First-principles data

## high-temperature tetragonal niobium oxide phosphate, shear strain of +2.25% between the [001] and [100] directions
HSE06@PBE results
theoretical energy gap: 5.31 eV

## ZrHfCo₄Si₄ in Cmmm, -1.5% biaxial strain parallel to (001)
DFT (PBEsol) results
volume per atom: 12.8 Å^3/atom

## AlBN2 in P3m1, at 5 GPa
DFT (PBE) results
static dielectric constant: 9.6

## SrKBr₃ in P4/mbm, with the lattice vectors of KSrCl₃
DFT (PBE) results
bulk modulus: 35 GPa

## Sc₂Ge₂S₅ in P3̄m1
rVV10 results
mass per unit volume: 3.409 g cm⁻³
mean NN distance: 2.629 angstrom
lattice constant a: 3.810 angstrom
lattice constant c: 15.32 angstrom
mean first-shell distance at the S site: 2.689 angstrom

## CdCs₃Cl₅ in I4/mcm
DFT (PBEsol) results
C33: 20.40 GPa
C44: 9.89 GPa
Voigt-Reuss-Hill Poisson ratio ν_VRH: 0.266
polycrystalline P-wave velocity: 2.444 km/s
transverse elastic wave velocity in the polycrystal: 1.381 km/s
elastic Debye temperature θ_D: 140.2 K

## In2Al3P5 in Imm2, +1% biaxial strain in the (100) plane
DFT (PBEsol) results
lattice constant a: 3.951 angstrom
b-axis lattice constant: 20.12 angstrom
lattice constant c: 5.677 angstrom
mass per unit volume: 3.425 g cm⁻³
mean NN distance: 2.409 angstrom
shortest bond length from P to its first coordination sphere: 2.371 angstrom

## baddeleyite-type hafnia, uniaxially strained by -3% along [010]
DFT (PBE) results
strain energy E_s: 8.626 meV per atom
uniaxial stress σ (positive in tension): -7.630 GPa